compound & system & functional & remark & result \\
\hline
elementary step CH2CO* + * → CH2C* + O* on Ir(211) & - & harmonic transition-state theory on RPBE//rev-vdW-DF2 & - & log10 of the forward rate constant in s⁻¹ (200 °C) 0.6; log10 of the forward rate constant in s⁻¹ (300 °C) 2.5; log10 of the forward rate constant in s⁻¹ (400 °C) 3.8; log10 of the backward rate constant in s⁻¹ (300 °C, per site at unit coverages) 0.5; log10 of the reaction probability per collision from the gas (300 °C) -1.2 \\
reaction RhCp(CO)2* → RhCp(CO)* + CO* on Rh(111) precovered with 12.7 H per nm² & 1.57 nm² of surface per periodic cell & harmonic transition-state theory on RPBE//rev-vdW-DF2 & may be too fast, as any rise to the separated fragments isn't counted & log10 of the forward rate constant in s⁻¹ (200 °C) 11.1; log10 of the forward rate constant in s⁻¹ (300 °C) 11.5; log10 of the forward rate constant in s⁻¹ (400 °C) 11.7; log10 of the reaction probability per collision from the gas (300 °C, if the layer doesn't block it) -1.3 \\
reaction Ru(tmm)(CO)3* + O* → Ru(CO)3* + CH2C(CH2)CH2O* on Ru(10-15) & tmm: trimethylenemethane & harmonic transition-state theory on rev-vdW-DF2 & this method missed its lab check on barriers; the saddle is only one stage's, and another may be higher; a much lower path may exist; DFT didn't follow the whole path & log10 of the forward rate constant in s⁻¹ (200 °C, per site at unit coverages) -17.8; log10 of the forward rate constant in s⁻¹ (300 °C, per site at unit coverages) -12.4; log10 of the forward rate constant in s⁻¹ (400 °C, per site at unit coverages) -8.7; log10 of the backward rate constant in s⁻¹ (300 °C, per site at unit coverages) -9.6 \\
breakdown of CH2CH already adsorbed on Al/Ni-terminated NiAl(110) into CH2* and CH* & - & harmonic transition-state theory on rev-vdW-DF2 & this method missed its lab check on barriers & log10 of the forward rate constant in s⁻¹ (200 °C) 1.4; log10 of the forward rate constant in s⁻¹ (300 °C) 3.5; log10 of the forward rate constant in s⁻¹ (400 °C) 4.9; log10 of the backward rate constant in s⁻¹ (300 °C, per site at unit coverages) 7.1 \\
the reaction CH2NH* → CHNH* + H* on Al-terminated γ-TiAl(110) & - & harmonic transition-state theory on RPBE//rev-vdW-DF2 & - & log10 of the forward rate constant in s⁻¹ (200 °C) 10.9; log10 of the forward rate constant in s⁻¹ (300 °C) 11.3; log10 of the forward rate constant in s⁻¹ (400 °C) 11.6; log10 of the backward rate constant in s⁻¹ (300 °C, per site at unit coverages) 7.8; log10 of the reaction probability per collision from the gas (300 °C) -0.8 \\
the reaction SiI2CH3* → SiICH3* + I* on Mo(110) & - & harmonic transition-state theory on r2SCAN+rVV10//rev-vdW-DF2 & the same calculation in rev-vdW-DF2 missed its lab check on barriers; the saddle is mainly another motion than the bond's breaking; a reactant or product has no intact minimum; further bonds break past the saddle & log10 of the forward rate constant in s⁻¹ (200 °C) 11.5; log10 of the forward rate constant in s⁻¹ (300 °C) 11.7; log10 of the forward rate constant in s⁻¹ (400 °C) 11.8 \\
splitting of chemisorbed SiHBr2 into adsorbed SiHBr and a bromine adatom on Si-terminated MoSi2(112) with the tetragonal structure & - & harmonic transition-state theory on r2SCAN+rVV10//rev-vdW-DF2 & the same calculation in rev-vdW-DF2 missed its lab check on barriers; the saddle is mainly another motion than the bond's breaking & log10 of the forward rate constant in s⁻¹ (200 °C) 10.1; log10 of the forward rate constant in s⁻¹ (300 °C) 10.5; log10 of the forward rate constant in s⁻¹ (400 °C) 10.7; log10 of the backward rate constant in s⁻¹ (300 °C, per site at unit coverages) 5.9 \\
dissociation of adsorbed MoNF4 into adsorbed MoNF3 and F on Mo/N-terminated β-Mo2N(001) & - & harmonic transition-state theory on rev-vdW-DF2 & this method missed its lab check on barriers; the barrier may be too low, as DFT didn't follow the whole path & log10 of the forward rate constant in s⁻¹ (200 °C) 9.8; log10 of the forward rate constant in s⁻¹ (300 °C) 10.3; log10 of the forward rate constant in s⁻¹ (400 °C) 10.7; log10 of the backward rate constant in s⁻¹ (300 °C, per site at unit coverages) 5.4 \\
scission of surface-bound Al(CH3)Cl2 into surface-bound AlCl2 and CH3 on Cu(111) & - & harmonic transition-state theory on RPBE//rev-vdW-DF2 & - & log10 of the forward rate constant in s⁻¹ (200 °C) 4.6; log10 of the forward rate constant in s⁻¹ (300 °C) 6.0; log10 of the forward rate constant in s⁻¹ (400 °C) 7.0; log10 of the backward rate constant in s⁻¹ (300 °C, per site at unit coverages) 10.3; log10 of the reaction probability per collision from the gas (300 °C) -9.9 \\
reaction cyclo[CH2CH2CH2CH2CHCH]* → cyclo[CH2CH2CH2CHCHCH]* + H* on Si-terminated C49-TiSi2(021) (axes a < c < b) & - & harmonic transition-state theory on rev-vdW-DF2 & this method missed its lab check on barriers & log10 of the forward rate constant in s⁻¹ (200 °C) 3.7; log10 of the forward rate constant in s⁻¹ (300 °C) 5.4; log10 of the forward rate constant in s⁻¹ (400 °C) 6.7; log10 of the reaction probability per collision from the gas (300 °C) -2.5 \\
reaction Cu(dmap)2* → Cu(CH3N(CH3)CH2C(CH3)O)(dmap)* + H* on Al-terminated θ-CuAl2(001) precovered with 1.6 dmap per nm² & 1.83 nm² cell, dmap: 1-dimethylamino-2-propoxide & harmonic transition-state theory on r2SCAN+rVV10//rev-vdW-DF2 & the same calculation in rev-vdW-DF2 missed its lab check on clean surfaces' barriers; the layer rearranges into a higher form than its reference, and a lower one may exist; may be too fast, as any rise to the separated fragments isn't counted & log10 of the forward rate constant in s⁻¹ (200 °C) 2.5; log10 of the forward rate constant in s⁻¹ (300 °C) 4.4; log10 of the forward rate constant in s⁻¹ (400 °C) 5.8; log10 of the reaction probability per collision from the gas (300 °C, if the layer doesn't block it) 0.0 \\
H–I bond scission of HI* to H* + I* over the Al/Sc termination of Al3Sc(111) & - & harmonic transition-state theory on rev-vdW-DF2 & this method missed its lab check on barriers; the saddle is mainly another motion than the bond's breaking & log10 of the forward rate constant in s⁻¹ (200 °C) 12.0; log10 of the forward rate constant in s⁻¹ (300 °C) 12.2; log10 of the forward rate constant in s⁻¹ (400 °C) 12.4; log10 of the backward rate constant in s⁻¹ (300 °C, per site at unit coverages) -3.0; log10 of the reaction probability per collision from the gas (300 °C) 0.0 \\
decomposition of adsorbed Al(acac)I into adsorbed AlI and adsorbed acetylacetonate on CoAl(110) with Al/Co termination & acac: acetylacetonate & harmonic transition-state theory on optB88-vdW//rev-vdW-DF2 & the same calculation in rev-vdW-DF2 missed its lab check on barriers; a pose with a barely broken bond is lower; the saddle has no imaginary mode on a rigid slab; DFT didn't follow the whole path & log10 of the forward rate constant in s⁻¹ (200 °C) 0.3; log10 of the forward rate constant in s⁻¹ (300 °C) 2.1; log10 of the forward rate constant in s⁻¹ (400 °C) 3.4 \\
C2H2* → CHC* + H* on the N-terminated ε-TaN(10-11) surface & - & harmonic transition-state theory on RPBE//rev-vdW-DF2 & - & log10 of the forward rate constant in s⁻¹ (200 °C) -0.1; log10 of the forward rate constant in s⁻¹ (300 °C) 2.3; log10 of the forward rate constant in s⁻¹ (400 °C) 4.0; log10 of the backward rate constant in s⁻¹ (300 °C, per site at unit coverages) 2.9; log10 of the reaction probability per collision from the gas (300 °C) 0.0 \\
decomposition of chemisorbed or physisorbed PF2 to surface-bound PF and F on Co/Si-terminated CoSi(100) & - & harmonic transition-state theory on optB88-vdW//rev-vdW-DF2 & the same calculation in rev-vdW-DF2 missed its lab check on barriers & log10 of the forward rate constant in s⁻¹ (200 °C) 10.0; log10 of the forward rate constant in s⁻¹ (300 °C) 10.6; log10 of the forward rate constant in s⁻¹ (400 °C) 11.0; log10 of the backward rate constant in s⁻¹ (300 °C, per site at unit coverages) 5.9 \\
the reaction CF2* → CF* + F* on W(110) & - & harmonic transition-state theory on optB88-vdW//rev-vdW-DF2 & the same calculation in rev-vdW-DF2 missed its lab check on barriers; no saddle, as the path falls straight to the products & log10 of the forward rate constant in s⁻¹ (200 °C) 12.9; log10 of the forward rate constant in s⁻¹ (300 °C) 12.8; log10 of the forward rate constant in s⁻¹ (400 °C) 12.8; log10 of the backward rate constant in s⁻¹ (300 °C, per site at unit coverages) -8.5 \\